Simulation summary

formula; symmetry; case; theory; remark; ΔEf [eV]
Hg3ZnS4; P-43m; neutral Hg vacancy, 32-atom cell, from the pure elements; DFT-HSE06; doubtful: it includes the strain energy of another functional's geometry; 3.56
Pt3Fe; I4/mmm; neutral iron-site vacancy (VFe), Fe-rich limit, 32-atom supercell; DFT-r2SCAN; -; 2.05
Al3Zn5La2; P-4m2; neutral helium interstitial defect (He_i), 30-atom cell, μi = μi(pure element); DFT-r2SCAN; -; 1.84
BiFe2Ba3O9; P-3m1; neutral barium-site vacancy (VBa) (site 1 of 2), 30-atom cell, μi = μi(pure element); DFT-PBEsol; -; 8.01
Fe3PtPd2; Cmmm; neutral Pd vacancy, 36-atom cell, from the pure elements; DFT-PBEsol; -; 2.30
Pd6AgBi; P4/mmm; neutral N interstitial, 32-atom cell, from the pure elements; DFT-PBEsol; -; 2.14
Zn6Au6Ca; P6/mmm; neutral hydrogen interstitial defect (H_i), 39-atom cell, μi = μi(pure element); DFT-HSE06; doubtful: it includes the strain energy of another functional's geometry; 0.68
nordenskiöldine (CaB2SnO6); -; neutral boron-site vacancy (VB), 40-atom cell, μi = μi(pure element); DFT-HSE06; doubtful: it includes the strain energy of another functional's geometry; 11.23
CaMgRh2Ge2; C2/m; neutral Mg vacancy, 24-atom cell, from the pure elements; DFT-PBEsol; -; 1.58
Ba2YAg3Bi4; P-4m2; neutral Y-on-Ba antisite, 30-atom cell, from the pure elements; DFT-r2SCAN; doubtful; 1.83
InGa3N4; I-42m; neutral N vacancy, 32-atom cell, from the pure elements; DFT-PBEsol; -; 2.78
NaFr2AsBr6; Fm-3m; neutral sodium-site vacancy (VNa), 40-atom cell, μi = μi(pure element); LAK; doubtful: it includes the strain energy of another functional's geometry; 3.89